Calculated properties

* baddeleyite (ZrO<sub>2</sub>), Cl–Sr defect pair (Cl<sub>O</sub>–Sr<sub>Zr</sub>), charge -2, spin 1/2, on the O site with 3 Zr at a mean 2.09 Å, about C1 symmetry, nucleus: Zr with 7 O at 2.05 to 2.27 Å, 5.57 Å from the atom with the most spin: r2SCAN on HSE06 geometries (remark: hardly checked against measurements for such a metal; much of the isotropic part may be the PAW potential's error; the isotropic part is numerically unsure by about 3 MHz; the orbital term is left out, and may be large; the isotropic part lacks core polarization; in a test radical the isotropic part was over 25% off the all-electron value) ⁹¹Zr isotropic hyperfine coupling constant -5.01 MHz